DFT results

Q: What does mBEEF give for Ag₄Si₂TeSSe₄ (Pmc2₁) ((2,2) superlattice) (remark: doubtful: it includes the strain energy of another functional's geometry)?
A: The E_f is -0.3 eV per atom.

Q: What does AM05 give for Ti₂AgAu (Pmm2) ((1,1) superlattice) (remark: doubtful: the result may owe much to the strain of another method's geometry)?
A: The total magnetic moment per atom is 0.3 μB/atom.

Task: estimate the DFT (LDA) result for ZrTiTaVN2 (Pma2) (2 + 2 superlattice).
Answer: electronic DOS in a window of about ±0.4 eV centered on the Fermi energy 0.501 states/eV per atom

Q: What does DFT-PBEsol give for CaPt₂Sb₂ (P4/nmm)?
A: The volume is 22 A^3/atom.